- fluorite-type strontium difluoride, +1.6% biaxial strain in the (110) plane, other dimensions held: GGA-PBEsol strain energy 3.210 meV atom⁻¹, average in-plane stress (σ$_{xx}$ + σ$_{yy}$)/2 (tensile > 0) 2.497 GPa
- TiF2Cl2 in Cmmm, +1% biaxial strain in the (010) plane: r²SCAN+D3(BJ) strain energy 1.940 meV atom⁻¹, average in-plane stress (σ$_{xx}$ + σ$_{yy}$)/2 (tensile > 0) 1.643 GPa
- ordered SnTiS$_{0.5}$Se$_{3.5}$ in P3m1, +2.4% uniaxial strain along [11-20], other dimensions held: rev-vdW-DF2 strain energy 3.874 meV atom⁻¹, uniaxial normal stress (compression negative) 2.288 GPa
- RhPtCu$_6$ in P-6m2, +2% biaxial strain in the (10-10) plane, other dimensions held: GGA-PBE (remark: doubtful) strain energy 10.08 meV atom⁻¹
- ordered Sc$_{0.5}$Ga$_{0.5}$N in P3m1, +2% biaxial strain in the (11-20) plane: GGA-PBE strain energy 7.688 meV atom⁻¹, average in-plane stress (σ$_{xx}$ + σ$_{yy}$)/2 (tensile > 0) 4.805 GPa
- zinc-blende InP in F-43m, +1.6% uniaxial strain along [001]: GFN1-xTB (tight binding) strain energy 1.018 meV atom⁻¹, uniaxial normal stress (compression negative) 0.790 GPa
- Ni$_3$Sn$_2$Bi$_2$ in Cm, -1% biaxial strain in the (010) plane: GGA-PBEsol strain energy 1.789 meV atom⁻¹, average in-plane stress (σ$_{xx}$ + σ$_{yy}$)/2 (tensile > 0) -1.534 GPa
- NiCoPt$_2$ in Cmmm, +1% biaxial strain in the (010) plane: EAM (force field) strain energy 1.079 meV atom⁻¹, average in-plane stress (σ$_{xx}$ + σ$_{yy}$)/2 (tensile > 0) 1.360 GPa
- ordered CdS$_{0.5}$Se$_{0.5}$ in P-4m2, -1.5% biaxial strain in the (001) plane: RPBE strain energy 2.006 meV atom⁻¹, average in-plane stress (σ$_{xx}$ + σ$_{yy}$)/2 (tensile > 0) -0.697 GPa
- ZrSi$_4$GeN$_8$ in I-4, -1.6% biaxial strain in the (001) plane: r²SCAN strain energy 4.440 meV atom⁻¹, average in-plane stress (σ$_{xx}$ + σ$_{yy}$)/2 (tensile > 0) -3.946 GPa
- WRuO4 in P-421m, +3% biaxial strain in the (001) plane, other dimensions held: GGA-PBEsol (remark: doubtful) strain energy 36.84 meV atom⁻¹
- Ga$_3$AsSb$_2$ in P3m1, +2.4% uniaxial strain along [1-100]: PET-MAD-S 1.6 (machine-learned potential) strain energy 4.031 meV atom⁻¹, uniaxial normal stress (compression negative) 2.010 GPa
- NbHf$_3$O$_8$ in P2/m, +2% uniaxial strain along [010]: GGA-PBE strain energy 4.953 meV atom⁻¹, uniaxial normal stress (compression negative) 6.387 GPa
- Ge3Si in P3m1, +1.2% biaxial strain in the (0001) plane: MACE-MPA-0 (machine-learned potential) strain energy 3.448 meV atom⁻¹, average in-plane stress (σ$_{xx}$ + σ$_{yy}$)/2 (tensile > 0) 1.990 GPa
- ZrS$_2$ (zirconium disulphide) in P-3m1, -1.5% biaxial strain in the (0001) plane: PBE+D3(BJ) strain energy 5.241 meV atom⁻¹, average in-plane stress (σ$_{xx}$ + σ$_{yy}$)/2 (tensile > 0) -2.549 GPa
- SnOS in P2$_1$3, +3% uniaxial strain along [110], other dimensions held: DFT-LDA strain energy 5.211 meV atom⁻¹, uniaxial normal stress (compression negative) 3.438 GPa
- WCoGe in P-62m, -3% biaxial strain in the (10-10) plane: PET-OMat-S (machine-learned potential) strain energy 28.65 meV atom⁻¹, average in-plane stress (σ$_{xx}$ + σ$_{yy}$)/2 (tensile > 0) -11.48 GPa
- CuPt-ordered In2PAs in R3m, -2% biaxial strain in the (0001) plane: MACE-MPA-0 (machine-learned potential) strain energy 8.587 meV atom⁻¹, average in-plane stress (σ$_{xx}$ + σ$_{yy}$)/2 (tensile > 0) -2.503 GPa
- ordered In$_{0.75}$Ga$_{0.25}$Te$_{0.375}$Se$_{0.625}$ in Pm, +1% biaxial strain in the (001) plane: r²SCAN+D3(BJ) strain energy 1.461 meV atom⁻¹, average in-plane stress (σ$_{xx}$ + σ$_{yy}$)/2 (tensile > 0) 0.778 GPa
- ordered Hf$_{0.5}$Zr$_{0.5}$SSe, ultrathin sheet, +1% biaxial strain in its plane: PET-OMat-S+D3(BJ) (machine-learned potential) strain energy 2.107 meV atom⁻¹, average in-plane stress (tensile positive) 0.845 N/m
- CoPdGe$_2$ in P2$_1$, -3% biaxial strain in the (001) plane, other dimensions held: SevenNet-l3i5 (machine-learned potential) strain energy 26.34 meV atom⁻¹, average in-plane stress (σ$_{xx}$ + σ$_{yy}$)/2 (tensile > 0) -11.09 GPa
- Li$_2$RhAl in F-43m, +3.6% uniaxial strain along [110]: MACE-MPA-0 (machine-learned potential) strain energy 6.222 meV atom⁻¹, uniaxial normal stress (compression negative) 4.133 GPa
- ZnTe (zinc telluride), +2.4% biaxial strain in the (001) plane: bond-order (force field) strain energy 5.858 meV atom⁻¹, average in-plane stress (σ$_{xx}$ + σ$_{yy}$)/2 (tensile > 0) 1.343 GPa
- hexagonal diamond elemental silicon in P6$_3$/mmc, -1.5% biaxial strain in the (0001) plane: modified Tersoff (force field) strain energy 6.545 meV atom⁻¹, average in-plane stress (σ$_{xx}$ + σ$_{yy}$)/2 (tensile > 0) -3.566 GPa
- ordered Ta$_3$Sn$_{0.5}$Ge$_{0.5}$ in Pm-3, +1.5% biaxial strain in the (001) plane: PET-OMat-S (machine-learned potential) strain energy 5.715 meV atom⁻¹, average in-plane stress (σ$_{xx}$ + σ$_{yy}$)/2 (tensile > 0) 3.594 GPa
- ordered In$_{0.6}$Ga$_{0.4}$P in I-4m2, +2.4% uniaxial strain along [100], other dimensions held: GFN1-xTB (tight binding) strain energy 4.989 meV atom⁻¹, uniaxial normal stress (compression negative) 2.658 GPa
- ordered Sn$_{0.5}$Si$_{0.5}$O$_2$ in C222$_1$, +2.4% uniaxial strain along [100]: GGA-PBE strain energy 0.453 meV atom⁻¹, uniaxial normal stress (compression negative) 0.536 GPa
- Ga$_2$S$_2$Te in I4$_1$md, +1.6% biaxial strain in the (001) plane: PET-OMat-S+D3(BJ) (machine-learned potential) strain energy 2.421 meV atom⁻¹, average in-plane stress (σ$_{xx}$ + σ$_{yy}$)/2 (tensile > 0) 0.954 GPa
- ordered Ga$_{0.75}$Al$_{0.25}$P$_{0.5}$As$_{0.5}$ in Pm, +1.6% biaxial strain in the (001) plane, other dimensions held: DFT-LDA strain energy 6.448 meV atom⁻¹, average in-plane stress (σ$_{xx}$ + σ$_{yy}$)/2 (tensile > 0) 2.980 GPa
- SrHgPBr in Pmm2, -1% uniaxial strain along [010]: revPBE+D3(BJ) strain energy 0.378 meV atom⁻¹, uniaxial normal stress (compression negative) -0.418 GPa
- ordered AlAs$_{0.5}$Sb$_{0.5}$ in Cm, -1.6% biaxial strain in the (100) plane: PET-OMat-S (machine-learned potential) strain energy 5.841 meV atom⁻¹, average in-plane stress (σ$_{xx}$ + σ$_{yy}$)/2 (tensile > 0) -2.177 GPa
- Pt2Pd2GeSi3 in Pm, -3.6% uniaxial strain along [100], other dimensions held: CHGNet 0.3.0 (machine-learned potential) strain energy 10.14 meV atom⁻¹, uniaxial normal stress (compression negative) -6.139 GPa